r2SCAN meta-GGA gives Mn1 Pt2 Rh5 (I4/mmm) an electric field gradient V_zz at Pt of 2.69 ×10²¹ V/m² and a Pt-site field-gradient asymmetry parameter of 0.06.
r2SCAN meta-GGA gives Au2 Ba1 In1 Mg1 (I-4m2) an electric field gradient V_zz at Au of 18.7 ×10²¹ V/m², an Au-site field-gradient asymmetry parameter of 0.56, a size of the Au NMR quadrupolar coupling C_Q of 248 MHz and a highest-frequency Au NQR line of 130 MHz.
r2SCAN meta-GGA predicts that Al1 Au3 Ga4 Sr2 (P-4m2) has a Pugh ratio (K/G) of 3.23.
r2SCAN meta-GGA predicts that a neutral Al vacancy defect (Vac(Al)) in Al3 B2 Fe4 (P4/mmm) (Wyckoff 4o, x = 0.16, y = 0.5, z = 0.5, aluminum-rich) (remark: ends as Fe on Al's site beside a vacancy of Fe) has a ΔM_tot of 4.1 μ_B.
r2SCAN with spin–orbit coupling gives Fe1 Ga8 Lu2 (P4/mmm) a μ_orb of Fe (spins ∥ c) of 0.055 μ_B.
r2SCAN meta-GGA predicts that Co2 Cr1 Os1 (Cmcm) has an electric field gradient V_zz at Os of 6.77 ×10²¹ V/m², an Os-site field-gradient asymmetry parameter of 0.28, a size of the Os NMR quadrupolar coupling C_Q of 141 MHz and a highest-frequency Os NQR line of 71.3 MHz.
r2SCAN meta-GGA predicts that Fe2 Ti3 V1 (P4/mmm) has a magnetic moment of 0.06 μB per atom.
r2SCAN meta-GGA gives Sc4NS (C2/m) an electric field gradient V_zz at N of -0.40 ×10²¹ V/m², a N-site field-gradient asymmetry parameter of 0.21, a size of the N NMR quadrupolar coupling C_Q of 0.198 MHz, a highest-frequency N NQR line of 0.159 MHz, an electric field gradient V_zz at S of -1.85 ×10²¹ V/m² and a S-site field-gradient asymmetry parameter of 0.86.
r2SCAN meta-GGA gives Co replacing Nb (Co(Nb)) in Nb28.57O71.43 glass (site-averaged, E_F at VBM, μ from fcc Co and bcc Nb) (remark: the same calculation in HSE06 failed its lab check; a learned potential made the glass) a defect formation energy E_f in the -2 charge state of 10.55 eV, a defect formation energy E_f in the -3 charge state of 12.54 eV and a defect formation energy E_f in the -4 charge state of 15.83 eV.
r2SCAN with HSE06 band edges predicts that C replacing O (C(O)) in Ge3 O8 Sr2 (C2/m) (4i site, fractional coordinates 0.09, 0, 0.4, growth regime where this defect forms most readily) has an energy of formation for net charge +2 with the electron chemical potential at the VBM of -0.78 eV and an energy of formation for net charge +1 with the electron chemical potential at the VBM of 2.00 eV.
HSE06 with spin–orbit coupling gives conduction-band electrons in rhombohedral barium cerate (remark: The electrons are so heavy that they may hop rather than move in bands, which the calculation assumes) a peak τ-scaled power factor σS²/τ at room temperature of 16 ×10¹⁰ W/(m K² s), a peak τ-scaled power factor σS²/τ at 600 K of 16 ×10¹⁰ W/(m K² s) and a peak τ-scaled power factor σS²/τ at 900 K of 13 ×10¹⁰ W/(m K² s).
r2SCAN meta-GGA gives glassy Ni59Al22Nb12W7 (remark: a learned potential made the glass; the density missed its lab check) a tensile modulus of 132.966 GPa, a mean coordination by solid-angle shells of 12.337 and a mean bond length by solid-angle shells of 2.642 Å.
r2SCAN with spin–orbit coupling predicts that triiron silicide (Immm) has a MCA constant of 0.11 MJ/m³, a magnetocrystalline anisotropy energy of 0.010 meV per magnetic atom, an anisotropy field of 0.15 T, a magnetic hardness parameter of 0.20 and a theoretical (BH)_max of 201 kJ/m³. In experiments on Fe3Si (D0_3 (AlFe3 type), Fm-3m), the magnetic anisotropy constant is 0.0108 MJ/m³ (0 K).
r2SCAN with HSE06 band edges gives a Hf vacancy defect (Vac(Hf)) in Ba1 Hf1 N2 (P4/nmm) (at the chemical potential limit most favorable to the defect) an E_form (E_F at midgap) of 5.15 eV.
r2SCAN meta-GGA gives iridium triantimonide (Im-3) (600 K) a frequency below which phonons contribute 50% of κ_L in 100 nm grains of 58 cm-1 and a frequency below which phonons contribute 90% of κ_L in 100 nm grains of 133 cm-1.
r2SCAN meta-GGA predicts that Pd2 Pt1 Ta1 (I4/mmm) has an electric field gradient V_zz at Pt of -23.9 ×10²¹ V/m² and a Pt-site field-gradient asymmetry parameter of 0.00.